| Formula | Case | Method | Remark | Result |
|---|---|---|---|---|
| (CH₃)₂NNH₂* dissociation to CH₃N(CH₂)NH₂* + H* on (CH₃)₃CN/Mo(110) with 2.9 (CH₃)₃CN species/nm² | 1.75 nm² of surface per periodic cell | r2SCAN+rVV10//rev-vdW-DF2 | the same calculation in rev-vdW-DF2 missed its lab check on clean surfaces' barriers; any barrier to entering the layer is left out | transition-state energy referenced to the vapour-phase reactant -0.27 eV |
| surface reaction RuCl₂(CO)₃_ads → RuCl(CO)₃_ads + Cl_ads on Ru(0001) with 15.7 × 10¹⁴ cm⁻² of preadsorbed Zn | 1.02 nm² of surface per periodic cell | r2SCAN+rVV10//rev-vdW-DF2 | the same calculation in rev-vdW-DF2 missed its lab check on clean surfaces' barriers | transition-state energy referenced to the vapour-phase reactant -2.64 eV; change in transition-state energy from the clean surface, with both energies relative to the gas 2.71 eV |